Compound & Symmetry & System & Theory & Result \\
\hline
Cu2In2Sb & C2/m & Pt substituting for Cu, 1 in 12 & HISS & N(E) within ~0.4 eV of E$_F$ 0.312 states/eV per atom \\
(110) CaYS$_2$ surface & P4/mmm & t$_{film}$ = 8.3 Å & r²SCAN & average nearest-neighbor distance 2.741 angstrom; distance between the top and bottom atomic planes of the slab 5.785 angstrom; minimum atomic pair distance r$_{min}$ 2.607 angstrom \\